AlBN<sub>2</sub> [Pc, no. 7], +1.5% uniaxial strain along [001] by GW (G0W0 from HSE06) -> calculated bandgap energy 4.44 eV
Ca<sub>2</sub>HfSe<sub>4</sub> [I4/mmm, no. 139] by HSE -> calculated bandgap energy 0.53 eV